- MgIn2Ti(BO3)4(1-10) surface [P-1, No. 2]: DFT (r2SCAN) γ_surf 1.00 J/m^2
- Sc5RuS4 [I4/m]: DFT (r2SCAN) (remark: the magnetic order is undecided) maximum atomic magnetic moment μ_max 0.17 μB, μ0M 0.00 T, absolute value of the spin polarization at EF 0.00 %, energy gain of the FM state over the most stable alternative spin configuration -1 meV per magnetic atom
- Zr4C2O [C2/m], (201) surface: DFT (r2SCAN) work function φ 3.42 eV
- MoGe2 [P6222]: DFT (r2SCAN) enthalpy of formation -0.08 eV atom⁻¹
- Ta6Ga2Ge9As [C2], (10-1) surface: DFT (r2SCAN) γ_surf 1.52 J/m^2
- Mg2S2Cl3 [P-1]: DFT (r2SCAN) volume per atom 26.7 A^3/atom
- La19Ni11O40 [P1, No. 1]: r2SCAN+U modulus of elasticity in shear 67 GPa, modulus of elasticity 173 GPa
- LiZr3Al2N [Fd-3m, No. 227]: DFT (r2SCAN) modulus of elasticity in shear 84 GPa, modulus of elasticity 204 GPa
- Cu3S2 [R-3m, No. 166]: DFT (PBEsol) bulk modulus K 102 GPa
- Y11AgNb3ReO28 [P1, No. 1]: hybrid DFT (HSE06) volume per atom 13.3 A^3/atom
- CdHfO3 [Pnma]: DFT (r2SCAN) optical dielectric constant calculated with r2SCAN 4.70
- PaOI3(001) surface [C2/m, No. 12]: r2SCAN+rVV10 γ_surf 0.12 J/m^2